Simulation summary

r²SCAN-D4//ωB97X-D3(BJ) run on gaseous CH3, name: methyl radical finished: adiabatic ionization energy (AIE) = 10.15 eV
TASK run on V_O near the a-Al2O3/a-SiO2 interface, site in the amorphous Al2O3 film, 5.2 Å off interface 1, CN = 4 (Al) (remark: one site in one model; shallow levels aren't counted; a nearby site is lower; a lower state of another sort isn't counted; includes a wider rearrangement of the stack; a lower structure may be missing) finished: equilibrium charge state for E_F = E_VBM of a-Al2O3 = 2 e, q at E_F = E_CBM of amorphous Al2O3 = -2 e
DD-r²SCAN run on zinc-blende GaAs (F-43m), P on Ga's site, net spin 1 μB at charge +1 and 0 μB at charge 0, in a metastable form at charge 0 (remark: the same atoms are lower as another defect; such values missed their lab check) finished: PL FWHM (0 K, electron capture, initial charge +1) = 0.12 eV, emission FWHM at 0 K for hole capture in charge state 0 = 0.12 eV
transition-state theory on optB88-vdW//r²SCAN+rVV10 run on bare C54-TiSi2(001), reaction Hf(NMe2)4 → Hf(NMe2)3* + NMe2* (Hf(NMe2)4 = tetrakis(dimethylamido)hafnium) at a full inhibitor layer of aniline (bound by aniline → C6H6N* + H*; 4.5 per nm²), less one molecule per cell,, 1.57 nm² cell, gas at 10 Pa (remark: not checked against measurements; other bonds change too; the slab has a lower form; with estimated vibrations) finished: decadic logarithm of the rate coefficient in s⁻¹ for reaction out of the adsorbed state at 250 °C = -9.1
r²SCAN+rVV10//rev-vdW-DF2 run on HCHO adsorbed on Si-terminated HfSi(210) (axes b < c < a) (remark: the same calculation in rev-vdW-DF2 missed its lab check) finished: E_ad (negative = bound) = -2.08 eV, E_form (ref. CH4(g), H2O(g), H2(g)) = 0.53 eV
DFT-r2SCAN run on 1.0×10²¹ cm⁻³ As-doped SiC (polytype 4H, P63mc, Si-site dopant fraction 2.08%), periodic array of neutral dopants, site beside 4 C (quasi-cubic), at the undoped r2SCAN lattice, site symmetry 3m (remark: the same calculation in HSE06 missed its lab check; another form is close in energy, and other methods may prefer it) finished: relative SOC correction to m_opt for the undoped host with rigid bands at the same electron concentration n = 0.0 %
PBEsol on rescaled r²SCAN geometries run on Ag (No. 225), free-standing 1.23 nm thick (100) film, 6 ML thick (remark: this method missed its lab check on elements' work functions) finished: Φ = 4.38 eV
r²SCAN on r²SCAN+rVV10 geometries run on vacuum-separated ZrO2 (110) slab containing 8 cation planes and constructed from the non-centrosymmetric orthorhombic structure (space group Pca2_1), c-axis polarization, 2 H2O added to each side of the slab, in-plane cell area 37 Å² (remark: not checked against measurements) finished: energy measured from the monoclinic (P21/c) bulk and a reservoir of free H2O at 0 K = 71.6 meV per cation, energy of the uncleaved crystal above the bulk monoclinic phase (space group P21/c) = 50.0 meV per cation
optB88-vdW//rev-vdW-DF2 run on the reaction Al(Me-amd)(C2H5)* → Al(Me-amd)* + C2H5* on Al-terminated θ-CuAl2(001), Me-amd: N,N'-dimethylacetamidinate (remark: this method puts whole depositions too far uphill) finished: ΔE_rxn (species adsorbed separately) = 0.33 eV
B2GP-PLYP-D3(BJ)//ωB97X-D3(BJ) run on gas-phase dissociative electron attachment e⁻ + BH2(NMe2) → BH2 + NMe2⁻ (remark: not checked against measurements) finished: thermochemical threshold at 0 K = 5.14 eV
DFT-r2SCAN run on Cl at the Σ9 (114)[1-10] symmetric tilt grain boundary in fcc Cu, substituting on the most compressed Cu site, one solute atom per 1.08 nm² (remark: this method missed its lab check) finished: E_seg vs. substitutional solute in bulk Cu (E_seg < 0: segregation favored) = -0.21 eV
transition-state theory on optB88-vdW//r²SCAN+rVV10 run on clean (110) surface of tungsten, bis(ethylbenzene)molybdenum adsorbed on a full inhibitor layer of 3-hexyne (bound by hexyne → C6H9* + ½ H2; 3.4 per nm²), less one molecule per cell,, 1.48 nm² surface unit cell (remark: not checked against measurements; a structure isn't fully relaxed; with estimated vibrations) finished: activation energy for molecular desorption from the Arrhenius equation at 250 °C = 1.17 eV, log10 k_des (k_des in s⁻¹) for desorption of the intact molecule at 150 °C = 4.5, log10 k_des (k_des in s⁻¹) for desorption of the intact molecule at 250 °C = 7.2, log10 k_des (k_des in s⁻¹) for desorption of the intact molecule at 350 °C = 9.0
optB88-vdW//rev-vdW-DF2 run on adsorbed SiCl on Ir(111) (remark: the same calculation in rev-vdW-DF2 missed its lab check) finished: E_form (ref. SiH4(g), HCl(g), H2(g)) = -2.97 eV
r²SCAN on r²SCAN+rVV10 geometries run on hydroxylated α-Al2O3(0001), with 15.3 bridging OH per nm², O atom (in a molecule with no bond to the surface; bonded to C; accepting 3 H bonds from O) of intact adsorbed hexafluoroacetylacetone (enol), coverage 0.73 per nm² (remark: at best metastable, as a reacted form is lower) finished: Q_Bader of O (ground state) = -1.16 e
r²SCAN+rVV10 with PBEsol's Born charges and ε∞ run on Y-doped rutile TiO2 with 1 Y replacing Ti and 1 interstitial Li per 8 formula units, minimum-energy configuration among those tried, relaxed to σ = 0, SG P1, ideal rutile axes a ≤ b, one domain, 0 K, constant strain (remark: this method missed its lab check; the cell is polar, so this may be a frozen ferroelectric's response; undoped rutile TiO2 comes out much too soft) finished: average static permittivity ⟨ε_s⟩ = 55.2, a-axis static dielectric constant = 39.6, b-axis static dielectric constant = 49.1, c-axis static κ = 76.9
transition-state theory on r²SCAN+rVV10 (no better than guessing on published processes) run on bare TiN(100) versus amorphous Si3N4 with 4.3 NH2 and 4.3 NH per nm², initial uptake of (1-ethyl-1,4-cyclohexadiene)(ethylbenzene)ruthenium after the inhibitor 3-hexyne (100 Pa; a layer with a one-molecule gap in each cell wherever it stays), precursor at 10 Pa (remark: this method missed its lab check on sticking probabilities; first steps on ideal surfaces, not a film's selectivity; one patch of a glass that a learned potential made; the slab has a lower form; this approach missed its lab check on selectivity; uptake on Si3N4 is rough; uptake on TiN(100) is rough) finished: decades of uptake selectivity, TiN(100) over Si3N4, at 250 °C = -2.6, decades of uptake selectivity, TiN(100) over Si3N4, at 350 °C = -2.7
ωB97M-V/C-PCM//B3LYP-D4 run on aqueous oxidation of the Ge-Ge bond of GeH2(GeH3)-GeH3 (a cluster model of germanium) by H2O2 with NH3, 3 extra explicit H2O, preassociated etchant at 1 mol/L, concerted oxidation (remark: this method missed its lab check; the change with temperature is unreliable; probably too high, as this functional overestimates saddles with a long O-O bond; ωB97M-V's barriers for Ge and SiGe are far above those from measured etch rates) finished: log10 of the per-bond transition state theory rate in s⁻¹ at 80 °C with 1 M preformed etchant complex = -11.0
r²SCAN+rVV10 run on α-cristobalite SiO2(101) with 4.9 NH2 per nm², band of the rock of CH3 bonded to Si (the highest in wavenumber of 3 such; 3 modes per cell) at the reacting site after the step N-H* + SiMe3(NMe2) → N-SiMe3* + HNMe2, 1.6 nm² cell (remark: such values missed their lab check in r2SCAN+rVV10; one of several forms of this termination; the product may have lower forms) finished: minimum harmonic wavenumber among the band's modes = 848 1/cm, ω_harm (highest mode of the band) = 882 1/cm
PBE0-D3(BJ)//ωB97X-D3(BJ) run on electron-induced loss of a singly charged iodine cation from gas-phase IrI3 leaving neutral IrI2 and 2 free electrons (remark: not checked against measurements; includes a large, rough spin-orbit shift; a ground state's spin is unsure) finished: thermochemical threshold at 0 K = 11.83 eV
RPBE on rescaled rev-vdW-DF2 geometries run on Hf in place of one Mo atom 1.1 Å below the Si-terminated tetragonal MoSi2(112) surface (remark: the same calculation in rev-vdW-DF2 missed its lab check on pure metals) finished: Hf_Mo defect formation energy with chemical potentials from solid Hf and solid Mo = 0.49 eV, segregation energy E_seg with respect to the same type of site at a depth of 5.0 Å (negative if this site is favoured) = -0.72 eV
rev-vdW-DF2 run on tungsten cluster (n = 2) on a bare monoclinic-phase HfO2(-111) substrate, lowest-energy structure found, unreacted with the surface (remark: the same calculation in r2SCAN+rVV10 missed its lab check; rests on an intact structure that is metastable against reacting with the surface) finished: −E_form per atom of the adsorbed cluster, relative to isolated adatoms (positive = stable) = 1.87 eV, energy required to detach a single atom from the cluster onto the bare surface as an isolated adatom = 3.75 eV, energy per atom above the bulk-metal reference = 4.22 eV, cohesive energy per atom of the adsorbed cluster, including its bonding to the surface, vs. free atoms (positive = bound) = 4.51 eV
CCSD(T)//PBE0-D3(BJ) run on the gas-phase reaction Ti2I8 → 2 TiI4 (remark: not checked against measurements) finished: heat of dissociation at 298 K = 22.5 kJ/mol
harmonic transition-state theory on optB88-vdW//rev-vdW-DF2 run on CO2* → CO* + O* on Rh(111) precovered with 9.9 O/nm², 1.01 nm² surface supercell (remark: the same calculation in rev-vdW-DF2 missed its lab check on clean surfaces' barriers; the layer rearranges into a higher form than its reference, and a lower one may exist; the search may have missed a lower arrangement of the layer) finished: lg(k_fwd/s⁻¹) at 200 °C = -14.1, lg(k_fwd/s⁻¹) at 300 °C = -9.8, lg(k_fwd/s⁻¹) at 400 °C = -6.7, log10 of the reverse rate constant in s⁻¹ at 300 °C, per site at unit coverages = 4.9, log10 of the reactive sticking probability at 300 °C, assuming no blocking by the layer = -21.3
scalar-relativistic r²SCAN run on an isolated pair of neutral Sc and Hf atoms, lowest electronic state found, relative to the separate atoms (remark: not checked against measurements; lacks spin-orbit coupling, which matters here) finished: V(r = 1.6 Å) = 7.446 eV, V(r = 1.8 Å) = 1.716 eV, V(r = 2 Å) = -0.616 eV, V(r = 2.2 Å) = -1.297 eV
PBE0-D3(BJ) run on gaseous AlCl3 finished: interatomic distance between the central aluminum atom and the chlorine atom of the ligand = 2.068 Å, IAO charge on the central Al = 1.05 e, q(Al) of the central atom from Bader analysis = 2.40 e
DFT-r2SCAN run on Si (Fd-3m), interstitial Fe at the 90° Shockley partial, Burgers vector 1/6⟨112⟩, line along ⟨110⟩, glide plane (111), core structure: glide set, with the single-period reconstruction, one defect per 15.4 Å of line (remark: this method missed its lab check; for the charge and state that HSE06 prefers; the clean core has a lower form, which was corrected for) finished: defect–dislocation binding energy for q = +1, positive for attraction = 0.26 eV, defect–dislocation binding energy for q = 0, positive for attraction = 0.43 eV
DFT-HSE06 run on F on O's site in amorphous InGaZnO4 (cooled at 270 K/ps), mean over 3 sites with 1 In + 1 Ga + 1 Zn around the defect's anion, Fermi level at the conduction band minimum, against ½F2 and ½O2 (remark: a learned potential made the glass; not checked against measurements; some of its traps are shallow in r2SCAN, and may ionise in a larger cell) finished: ΔE_f (charge -1) = 0.98 eV
r²SCAN+rVV10//rev-vdW-DF2 run on the reaction Co(EtCp)2* → Co(cyclo[C(CHCH3)CHCHCHCH])(EtCp)* + H* on Co(0001) (remark: this method puts whole depositions too far uphill; its magnetic state may differ from rev-vdW-DF2's) finished: ΔE_rxn (species adsorbed separately) = -1.07 eV
r²SCAN+rVV10 run on InP(001)-(2×2), H-covered, reaction CH3(g) + H* → CH4(g) (abstraction by a radical) at a surface P atom, a single H on every dimer, surface cell of 1.39 nm² (remark: not checked against measurements) finished: adsorption energy of the reactant before it reacts (negative values mean binding) = -0.13 eV, net reaction energy including product desorption, from separated reactants to separated products = -1.36 eV, energy of reaction from isolated reactants to adsorbed products, before any product desorbs = -1.56 eV, desorption energy of the volatile product = 0.20 eV
DD-RSH-CAM run on Al7ScN8 (No. 8), Ni at the Al position, ordered compound, not a random alloy, Wyckoff site 2a, 4 × N at d_avg = 1.91 Å (remark: less sure for a partly filled d or f shell; the carriers may be the host's own; a charge may not be stable; this method missed its lab check) finished: ε(4+/1+) − E_v = 0.58 eV, E_c − ε(4+/1+) = 5.44 eV
DFT (LDA) run on few-layer GaS (3 layers, stacking order AbbA-BccB-CaaC), bottom-up stacking notation, uppercase anions (remark: not checked against measurements; the LDA lacks long-range dispersion) finished: interlayer adhesion energy per interface = 8.47 meV Å⁻²
DFT-HSE06 run on Pca2₁ ZrO2 with 3.12% Sc on cation sites and 1.56% Cl on anion sites, zero pressure, one Zr31ScO63Cl SQS (remark: not checked against measurements) finished: theoretical E_g (counting any defect levels) = 5.51 eV